Computed values

r²SCAN gives an O atom (neighbours Ga at 1.84 Å (which has 4 O), Zn at 1.89 Å (3 O), In at 2.06 Å (5 O); 2.56 Å from the defect) at an O vacancy (charge +2; the missing O was bonded to 1 In and 3 Zn; nearest metals Zn at 2.2 Å, In at 2.4 Å, Zn at 2.8 Å, Ga at 3.0 Å and Zn at 3.0 Å) in amorphous In-Ga-Zn oxide (In:Ga:Zn = 1:3:6) (remark: not checked against measurements; a learned potential made the glass; without the cell's charged background, about 0.2 eV higher per unit of positive charge; with the core hole its sign may differ) an initial-state O 1s binding-energy shift (relative to its element's mean in the defect-free film) of 0.25 eV and an initial-state O 1s binding-energy shift (relative to the same atom without the defect) of 0.70 eV.
r²SCAN gives an O atom (bonded to 2 In and 2 Ga; 2.99 Å from the defect) at an O vacancy (charge +2; the missing O was bonded to 3 In; nearest metals In at 2.3 Å, In at 2.6 Å, In at 2.7 Å, Ga at 2.8 Å and Ga at 3.1 Å) in melt-quenched amorphous InGaZnO4 (quench rate 3 K/ps) (remark: not checked against measurements; a learned potential made the glass; without the cell's charged background, about 0.2 eV higher per unit of positive charge; with the core hole its sign may differ) an initial-state O 1s binding-energy shift (relative to its element's mean in the defect-free film) of 0.20 eV and an initial-state O 1s binding-energy shift (relative to the same atom without the defect) of 0.09 eV.